Calculations on the (210) surface of NbV2In (Fm-3m) with PBEsol yield a surface energy of 2.38 J/m2.
With HSE06 with spin-orbit coupling, we obtain for Bi₂SbSe₃ (P3̄m1, trigonal) a band gap by HSE06 with spin-orbit coupling of 0.00 eV and an inversion energy by HSE06 (negative if inverted) of -0.19 eV.
With r2SCAN, we obtain for In₂WO₃ (Pmmm, orthorhombic) a formation energy of -1.44 eV/atom.
With r2SCAN, we obtain for Fe₂UO₆ (101̄0) (P3̄1m, trigonal) a surface energy of 1.13 J/m2.